Within WC, CsNbI6 [R-3m] is found to have a volume of 47 Å^3/atom.
Within MACE-MPA-0 (machine-learned potential), MnOsSi4 [P4/mmm] is found to have a volume of 14 Å^3/atom.
Within DFT-LDA, Ba6S2SeTe3 [C2] is found to have a calculated band gap of 1.8 eV.
Within rVV10, BiSeBr [P63mc] (+2.25% biaxial strain in the (0001) plane, other dimensions held) is found to have a strain energy of 7.333 meV/atom and a mean in-plane stress (negative in compression) of 1.546 GPa.